When substitutional Na on the Ca site (Na_Ca) in tilasite (MgCaAsO4F) (1/4 substitution) is calculated with MACE-MPA-0+D3(BJ) (machine-learned potential), the ΔE_sub is 4.86 eV.
When Ba4Ga2O (P21/m) is calculated with r2SCAN, the density of states within about 0.4 eV of the Fermi energy is 0.710 states/eV per atom.
We ran HSE12 on substitutional As on the Se site (As_Se) (site 3 of 10) in a sheet of PtSn2Hf2Se10 (As doping level: 5%) (remark: doubtful) and found that its total spin moment per cell is 1 Bohr magnetons.
When Mn substituting for Pt in NiAs-type PtSn (P63/mmc) (12.5% Mn) is calculated with r2SCAN, the unit-cell edge length a is 4.159 Å, the unit-cell edge length c is 5.455 Å, the average distance from the dopant site to its 8 nearest neighbors is 2.770 Å and the ΔV_atom/V_atom is 0.639 %.
When a neutral Br self-interstitial (Br_i) in PtRb2Br2I4 (I4/mmm) (pure-element reservoirs, 36-atom supercell) is calculated with PET-OMat-S (machine-learned potential), the energy of formation is 0.33 eV.
When the (11-20) surface of Co2AgAl (P3m1) (5.4 Å film) is calculated with HSE06 (remark: doubtful: it includes the strain energy of another functional's geometry), the γ_surf is 1.39 J/m2.
When ZrAl2PbO6(10-10) surface (P-3m1) (9.0 Å thin film) is calculated with MACE-MPA-0 (machine-learned potential), the γ_surf is -0.08 J/m2.
When Zn2Hg3Se2Te3(010) surface (Cm) (6.5 Å thin film) is calculated with HSE06, the theoretical energy band gap is 1.80 eV.
When Sn3Ga3Nb10 (P1) is calculated with r2SCAN-L, the density of states within about 0.4 eV of the Fermi energy is 0.635 states/eV per atom.
When a neutral Ru-on-Ga antisite in YRu2Ga2B (P4/mmm) (24-atom cell, from the pure elements) is calculated with optB88-vdW (remark: doubtful: it includes the strain energy of another functional's geometry), the energy of formation is 1.93 eV.
We ran r2SCAN+D3(BJ)-ATM on a neutral O interstitial defect (O_i) in Al2Ti5C2N (R-3m) (pure-element reservoirs, 40-atom supercell) and found that its energy of formation is -3.95 eV.
When the (110) surface of Sc2Au3Ag (P4mm) (12.4 Å film) is calculated with HSE06 (remark: doubtful: it includes the strain energy of another functional's geometry), the γ_surf is 1.22 J/m2.
When a neutral missing Hf atom (v_Hf) in HfSbSe4 (C2/m) (pure-element reservoirs, 36-atom supercell) is calculated with MACE-MPA-0 (machine-learned potential) (remark: doubtful: it includes the strain energy of another functional's geometry), the energy of formation is 6.21 eV.
We ran r2SCAN on substitutional Bi on the Se site (Bi_Se) (site 3 of 3) in wurtzite-stannite ZnCu2SiSe4 (1/16 substitution) and found that its unit-cell edge length a is 7.853 Å, its unit-cell edge length b is 6.813 Å, its unit-cell edge length c is 6.470 Å, its average distance from the dopant site to its 4 nearest neighbors is 2.635 Å and its ΔV_atom/V_atom is 2.398 %.
We ran r2SCAN+rVV10 on Cd substituting for Cr in Na2ScCrSe4 (P2/m) (1 in 4) (remark: doubtful: the moment doesn't fit the electron count, so bands are partly filled on this k-mesh) and found that its total spin moment per cell is 8.444 Bohr magnetons and its largest on-site spin moment is 3.080 Bohr magnetons.
We ran r2SCAN+SOC on ordered Ba0.5Sr0.5(311) surface (Fd-3m) (11.5 Å thin film) and found that its density of states within about 0.2 eV of the Fermi energy is 1.553 states/eV per atom.
When Al3In3Se2Te4 (Cm) is calculated with r2SCAN+D3(BJ) (remark: doubtful), the CBM effective mass is 0.43 mₑ.
When Sn2Zn13Pt20Mg5 (C2/m) (middle dopant pair) is calculated with PBEsol, the density of states within about 0.4 eV of the Fermi energy is 0.225 states/eV per atom.
When BiAgCs2Cl6(100) surface (I4/m) (3.8 Å thin film) is calculated with HSE06, the theoretical minimum direct band gap is 0.640 eV.
We ran r2SCAN+SOC on AlB2-type YSi2 and found that its density of states within about 0.2 eV of the Fermi energy is 0.575 states/eV per atom and its Fermi-surface average of vF is 7.247 10⁵ m/s.
We ran M06 on TlRb2P (Amm2) and found that its theoretical energy band gap is 1.21 eV.
When Cd2Th(10-11) surface (P6/mmm) (15.9 Å thin film) is calculated with PBEsol, the E_vac − EF is 3.75 eV.
When NiVSi (Pnma) is calculated with r2SCAN, the mean atomic volume is 12.0 Å^3/atom.
When Pt5Fe(10-10) surface (P-62m) (12.4 Å thin film) is calculated with LDA, the net spin moment is 0.77 Bohr magnetons per atom.